crystal	symmetry	case	theory	remark	result
Sc$_{6}$S$_{2}$Se$_{2}$Te$_{5}$	C2/m, #12	pressurized to 0.5 GPa	HSE06+D3	doubtful: the result may have an error that comes from the set-up or the analysis	longest distance from Sc to its first shell of neighbours 2.975 Å
CrB-type ScSi	Cmcm	at 4 GPa	r2SCAN	-	longest distance from Sc to its first shell of neighbours 2.924 Å; change in volume -3.439 %